First-principles data

Within ωB97M-V//ωB97X-D3(BJ), gaseous CrO2(OH)(OtBu) (name: (tert-butoxo)(hydroxo)dioxochromium) is found to have a Cr 3d component of the MO hosting the attached electron after geometry relaxation of the anion of 64 %, an O 2p component of the MO hosting the attached electron after geometry relaxation of the anion of 27 %, a share of the attached electron's orbital in the relaxed anion not accounted for by the isolated atoms' occupied shells of 5 % and a root-mean-square orbital radius r_rms of the excess electron (relaxed anion) of 1.2 Å.